First-principles data

Calculations on OH-covered am-Al2O3 in a rearranged geometry, with 1.8 × 10¹⁴ OH/cm² replaced by F (1.11 nm² cell) with r²SCAN+rVV10 (remark: one patch of a glass that a learned potential made) yield a highest occupied level of the slab's upper half (relative to vacuum) of -6.40 eV and a lowest unoccupied level of the slab's upper half (relative to vacuum) of -2.15 eV.